DFT results

compound, symmetry, case, theory, remark, result
CaO₄Br₂, Ccce, -, rVV10, -, V/N 16.0 Å³/atom
IrAlS, Pmn21, -, DFT-PBEsol, doubtful, average electronic part of the relative permittivity 18.09; long-wavelength index of refraction (isotropic average) 4.253
Nb₅Co, P2/m, -, DFT-r2SCAN, -, unit cell dimension a 4.556 Å; b lattice parameter 3.254 Å; c lattice constant 7.108 Å; ρ_calc 8.705 g/cc; mean nearest-neighbour (NN) spacing 2.717 Å; average distance d_avg from Co to the 8 nearest atoms 2.748 Å
La4Hg3Zn, P4/mmm, at 8 GPa, DFT-HSE06, -, wavenumber of the lowest-lying optical phonon at the Brillouin zone centre (negative if imaginary) 43.48 cm⁻¹
Na₃ZnF₆, R3, -, DFT-r2SCAN, -, wavenumber of the lowest-lying optical phonon at the Brillouin zone centre (negative if imaginary) 121.0 cm⁻¹
MgZn₄SeTe₄, R3m, -, DFT-r2SCAN, without LO-TO splitting, top zone-centre optical mode 295 cm⁻¹
GeSeTe, C2/m, -, r2SCAN+rVV10+SOC, -, computed VBM–CBM gap 0.00 eV
Ti₄WV₃C₄, R3m, -, DFT-PBEsol, -, E_f -0.52 eV per atom
YTi₂Rh₃, P4/mmm, -, DFT-PBEsol, -, bulk modulus B0 162 GPa
CsKSe, R3̄m, -, DFT-r2SCAN, -, unit cell dimension a 5.659 Å; c lattice constant 28.54 Å; ρ_calc 3.160 g/cc; mean nearest-neighbour (NN) spacing 3.365 Å
GaAl₂N₃, I4̄m2, -4.5% uniaxial strain along [001], DFT-r2SCAN, -, average transverse strain 1.655 %
Mg₅CdS₂Se₂Te₂, P1, -, DFT-r2SCAN, -, reciprocal of the direction-averaged inverse hole effective mass 0.716 m_0